DFT results

## MgTe2O5(110) (Pbcn) deposited on InGaO3(0001) (P6_3/mmc)
r²SCAN+rVV10 with HSE06 band edges results
valence band offset (MgTe2O5 relative to InGaO3): 1.78 eV
conduction band offset (MgTe2O5 relative to InGaO3): 1.75 eV